DFT results

* initially bare Pd(111), after adsorbing 5.1 H per nm², 0.79 nm² cell: r²SCAN+rVV10 (remark: from a provisional projection; its electronic state is in doubt; r2SCAN+rVV10's magnetism here may be an artefact) mean H-Pd ICOHP (added H bonded to 3 Pd, in an fcc hollow) -1.71 eV, mean H-Pd bond order ICOBI (added H bonded to 3 Pd, in an fcc hollow) 0.25